| formula | case | method | remark | result |
|---|---|---|---|---|
| gaseous GeI4 | name: germanium tetraiodide | CCSD(T)//ωB97X-D3(BJ) | - | vertical ionisation energy (VIE) 9.44 eV |
| otherwise hydrogen-covered 4H-SiC(000-1) | reaction SiH2(g) + CH3* → CH2(SiH3)* (insertion in a surface bond) at a surface C atom, neighbouring C capped by H, 0.98 nm² simulation cell | transition-state theory on rev-vdW-DF2//r2SCAN+rVV10 | not checked against measurements | common logarithm of the rate constant in s⁻¹ for the adsorbed reactant to cross the barrier at 1100 °C 10.0; common logarithm of the rate constant in s⁻¹ for the adsorbed reactant to cross the barrier at 1350 °C 10.4 |